crystal; space group; case; theory; remark; result
V11Ir; Immm; (001) surface, 18.7 Å film; vdW-DF-C09; doubtful: it includes the strain energy of another functional's geometry; surface energy 3.3 J/m2
NbPtAu; Cmcm; (001) surface, 11.6 Å film; PET-MAD-S 1.6 (machine-learned potential); -; surface energy 2.0 J/m2
Zr3Ta2WC6; P1; neutral C interstitial, 36-atom cell; HSE03; -; density of states within about 0.4 eV of the Fermi level 0.241 states/eV per atom
TaNbMoMn; F-43m; neutral Mn-on-Mo antisite, 32-atom cell, from the pure elements; hybrid DFT (HSE06); doubtful: it includes the strain energy of another functional's geometry; defect formation energy 0.8 eV
BeZn₂Te₃; -; (100)-oriented film, about 8 Å thick ({110} on the underlying cubic axes); DFT (r2SCAN); -; ionization energy 5.5 eV
Hf₂Si; No. 140; Lu atom occupying a Hf lattice site, 1 in 16; DFT (r2SCAN); -; density of states within about 0.4 eV of the Fermi level 0.465 states/eV per atom
rhombohedral MoS₂; -; I atom occupying a S lattice site (site 2 of 2), 1 in 32; MACE-MPA-0+D3(BJ) (machine-learned potential); -; substitution energy 1.5 eV
C15 LuRh₂; -; neutral Lu monovacancy, 24-atom cell, Lu-rich; DFT (r2SCAN); -; defect formation energy 3.1 eV
CoPdGe₄; No. 166; neutral interstitial H atom, 24-atom cell, from the pure elements; MACE-MPA-0 (machine-learned potential); -; defect formation energy 0.5 eV
Ga₄P₃As; No. 17; Ge atom occupying an As lattice site, 1 in 4; DFT (r2SCAN); -; "lattice constant a 5.495 Å; lattice constant b 11.07 Å; lattice constant c 5.489 Å; mean distance from the doped site to its 4 nearest neighbours 2.415 Å; change in volume per atom 0.102 %"
Ti₅In₄Al; No. 123; (101)-oriented surface, 8.7 Å film; DFT (r2SCAN); -; density of states within about 0.2 eV of the Fermi level 0.904 states/eV per atom
La₂InGa; No. 225; -; DFT (PBEsol); -; "elastic constant C44 39.50 GPa; Poisson's ratio (Hill average) 0.309; longitudinal speed of sound in a polycrystal 3.576 km/s; transverse speed of sound in a polycrystal 1.882 km/s; elastic Debye temperature 207.1 K"